First-principles data

Ge1 O1 Sc1 in No. 129 by r²SCAN -> interband ε2 (3 eV) 5.1, interband ε2 (5 eV) 4.7
In1 Pt2 Sc1 in No. 63 by r²SCAN -> interband ε2 (0.5 eV) 47, interband ε2 (0.75 eV) 49, interband ε2 (1 eV) 53, interband ε2 (1.25 eV) 32, interband ε2 (1.5 eV) 21, interband ε2 (2 eV) 11
Pd2 Zn1 in No. 139 by r²SCAN -> interband ε2 (0.5 eV) 16, interband ε2 (0.75 eV) 13, interband ε2 (1 eV) 18, interband ε2 (1.25 eV) 21, interband ε2 (1.5 eV) 20, interband ε2 (2 eV) 14
B1 Co6 Nb2 in No. 225 by r²SCAN -> interband ε2 (3 eV) 22, interband ε2 (5 eV) 11
Ag5 Mg6 Pt1 in No. 65 by r²SCAN -> interband ε2 (0.5 eV) 60, interband ε2 (0.75 eV) 29, interband ε2 (1 eV) 18, interband ε2 (1.25 eV) 9.6, interband ε2 (1.5 eV) 9.3, interband ε2 (2 eV) 13
In7 Pt3 in No. 229 by r²SCAN -> interband ε2 (3 eV) 16, interband ε2 (5 eV) 6.1
Hf3Cu4Si4 in Immm by r²SCAN -> interband ε2 (3 eV) 14, interband ε2 (5 eV) 11
Ir7 Y2 in No. 166 by r²SCAN -> interband ε2 (3 eV) 17, interband ε2 (5 eV) 8.6
Ca3Pd6PtB2 in R-3m by r²SCAN -> interband ε2 (3 eV) 8.1, interband ε2 (5 eV) 5.6
Al4 Cu1 Pt1 Sc2 in No. 38 by r²SCAN -> interband ε2 (0.5 eV) 28, interband ε2 (0.75 eV) 27, interband ε2 (1 eV) 32, interband ε2 (1.25 eV) 36, interband ε2 (1.5 eV) 33, interband ε2 (2 eV) 22
Co2 Fe1 Ir1 in No. 123 by r²SCAN -> interband ε2 (3 eV) 22, interband ε2 (5 eV) 6.6
Au1 Ba2 P2 Pd1 in No. 187 by r2SCAN+rVV10 -> interband ε2 (0.5 eV) 1.2, interband ε2 (0.75 eV) 15, interband ε2 (1 eV) 20, interband ε2 (1.25 eV) 9.0, interband ε2 (1.5 eV) 4.7, interband ε2 (2 eV) 8.5
C3 Mn2 U2 in No. 12 by r²SCAN -> interband ε2 (3 eV) 14, interband ε2 (5 eV) 12
Ba2 Rh1 Zn1 in No. 160 by r2SCAN+rVV10 -> interband ε2 (3 eV) 7.6, interband ε2 (5 eV) 2.2
Ga1 Ta1 Zr1 in No. 46 by r²SCAN -> interband ε2 (0.5 eV) 49, interband ε2 (0.75 eV) 41, interband ε2 (1 eV) 37, interband ε2 (1.25 eV) 29, interband ε2 (1.5 eV) 23, interband ε2 (2 eV) 20
Ga3 Pt12 Si1 in No. 123 by r²SCAN -> interband ε2 (3 eV) 18, interband ε2 (5 eV) 6.4
Ir3 Pd1 Sc4 in No. 123 by r²SCAN -> interband ε2 (3 eV) 8.0, interband ε2 (5 eV) 17
In12 La4 Pd1 in No. 229 by r²SCAN -> interband ε2 (0.5 eV) 89, interband ε2 (0.75 eV) 65, interband ε2 (1 eV) 53, interband ε2 (1.25 eV) 40, interband ε2 (1.5 eV) 41, interband ε2 (2 eV) 23
Hf1 Rh1 Zr1 in No. 123 by r²SCAN -> interband ε2 (3 eV) 17, interband ε2 (5 eV) 9.2
Cu1 Pd2 Ta1 in No. 139 by r²SCAN -> interband ε2 (0.5 eV) 38, interband ε2 (0.75 eV) 34, interband ε2 (1 eV) 30, interband ε2 (1.25 eV) 23, interband ε2 (1.5 eV) 20, interband ε2 (2 eV) 22
Au4 Ge2 Si2 Y3 in No. 71 by r²SCAN -> interband ε2 (3 eV) 18, interband ε2 (5 eV) 7.4
Pa1 Pb2 Rb2 S6 in No. 12 by r2SCAN+rVV10 -> interband ε2 (3 eV) 4.1, interband ε2 (5 eV) 11
Ag6 Ga1 Sr2 Zn1 in No. 12 by r²SCAN -> interband ε2 (3 eV) 3.5, interband ε2 (5 eV) 3.6
Cu1 Pd6 W1 in No. 123 by r²SCAN -> interband ε2 (0.5 eV) 41, interband ε2 (0.75 eV) 50, interband ε2 (1 eV) 58, interband ε2 (1.25 eV) 53, interband ε2 (1.5 eV) 49, interband ε2 (2 eV) 41